{"formula": "clean Mo(110) surface", "case": "reaction [C4H9S]* + Mo(cht)(CO)3 → [C4H9S]Mo(cht)(CO)2* + CO (Mo(cht)(CO)3 = tricarbonyl(cycloheptatriene)molybdenum) at a full inhibitor layer of butanethiol (bound by BuSH → C4H9S* + ½ H2; 5.9 per nm²), lateral cell area: 1.54 nm²", "xc": "r2SCAN+rVV10", "remark": "not checked against measurements; the separated products may be too high", "overall energy change of reaction from isolated reactants to isolated products [eV]": 2.26}
{"formula": "non-crystalline In–Ga–Zn oxide with [In]:[Ga]:[Zn] = 5:1:3", "case": "Ga atom (bonded to 4 O; 3.78 Å from the defect) at interstitial H (charge +1; as a hydroxyl; nearest metals Zn at 2.3 Å, In at 2.6 Å, In at 2.7 Å, In at 2.7 Å and Zn at 3.0 Å)", "xc": "HSE06 on r2SCAN geometries", "remark": "such values missed their lab check; a learned potential made the glass", "⁷¹Ga C_Q [MHz]": 13.2}
{"formula": "amorphous In-Ga-Zn oxide (In:Ga:Zn = 3:2:1)", "case": "In atom (bonded to 6 O; 3.36 Å from the defect) at interstitial H (charge -1; as a hydroxyl; nearest metals Zn at 2.3 Å, In at 2.5 Å, Ga at 2.6 Å, In at 2.8 Å and In at 3.4 Å)", "xc": "r²SCAN", "remark": "not checked against measurements; a learned potential made the glass; it may ionize in a larger cell; metals trap two of the electrons, and in HSE06 such forms are almost never as stable as charge +1; without the cell's charged background, about 0.2 eV higher per unit of positive charge; with the core hole its sign may differ", "initial-state In 1s core-level binding energy shift relative to the In average in the defect-free film [eV]": -0.41, "ΔE_B(In 1s, initial state) with respect to the same site in the defect-free cell [eV]": 0.06}
{"formula": "F₂ on AlN(0001) with 75% of top Al sites capped by NH₂ and 25% by NH₃", "case": "coverage 1.00 per nm², reacted: split into HF (with H from the surface, unbound) and F (on Al), 1 F-F bond opened", "xc": "HSE06-D3//r2SCAN+rVV10", "remark": "not checked against measurements; the slab has an unscreened polarization field", "reaction energy for chemisorption from the gas, with reaction at the surface (negative = exothermic) [eV]": -5.37}